Crystal & System & Functional & Remark & C_Q(¹⁷O) [MHz] & Electric field gradient asymmetry parameter \\
\hline
a-InGaZnO4 & O atom (bonded to 4 Zn; 2.86 Å from the defect) at an O vacancy holding one H (charge -1; as H on metal; the missing O was bonded to 1 In, 1 Ga and 1 Zn; nearest metals Ga at 1.4 Å, In at 1.7 Å, Zn at 2.2 Å, Zn at 3.3 Å and In at 3.5 Å) & r2SCAN meta-GGA & such values missed their lab check; a learned potential made the glass; metals trap two of the electrons, and in HSE06 such forms are almost never as stable as charge +1 & 2.40 & 0.35 \\